Calculated properties

single NH₃ molecule on freestanding monolayer h-BN with a pore formed by removing one N atom and its three neighbors and replacing the 6 edge atoms with O, in the physisorbed state by r²SCAN+rVV10 => calculated zone-center energy gap in a periodic sheet of 68 atoms 4.82 eV
one N2 molecule on free-standing pristine hexagonal bilayer SiO2, at the transition state for passing through by r²SCAN+rVV10 => calculated zone-center energy gap in a periodic sheet of 84 atoms 5.66 eV
free-standing monolayer 1H-MoS2 with one Mo vacancy, in a periodic sheet of 80 atoms by HSE06-D3(BJ) on r²SCAN+rVV10 geometries => calculated gap between the filled and empty levels at Γ 0.90 eV